DFT results

1. cesium cobalt chloride Cs4CoCl6 (Cc, monoclinic): r2SCAN+U+rVV10 opposite-spin valence band edge below the VBM 0.01 eV, spin splitting between the conduction band edges 1.36 eV
2. Fe2V3Sb(PO4)6 (P1): r2SCAN+U opposite-spin valence band edge below the VBM 0.08 eV, spin splitting between the conduction band edges 0.12 eV
3. cesium sodium cobalt fluoride Cs2NaCoF6 (C2/m, monoclinic): r2SCAN+U opposite-spin valence band edge below the VBM 0.03 eV, spin splitting between the conduction band edges 4.69 eV
4. CaV3O(PO4)3 (P2_1, monoclinic): r2SCAN+U opposite-spin valence band edge below the VBM 2.09 eV, spin splitting between the conduction band edges 1.27 eV
5. Cs2NaCeBr6 (Fm-3m): r2SCAN+U opposite-spin valence band edge below the VBM 1.47 eV, spin splitting between the conduction band edges 0.88 eV
6. chromium niobium oxide CrNbO4 (I-4m2, tetragonal): r2SCAN+U opposite-spin valence band edge below the VBM 1.51 eV, spin splitting between the conduction band edges 0.02 eV
7. Ce4Si3S12 (R3c, rhombohedral): DFT (r2SCAN) opposite-spin valence band edge below the VBM 1.08 eV, spin splitting between the conduction band edges 0.59 eV
8. Cs2RhCl6 (Fm-3m): r2SCAN+rVV10 opposite-spin valence band edge below the VBM 0.25 eV, spin splitting between the conduction band edges 1.66 eV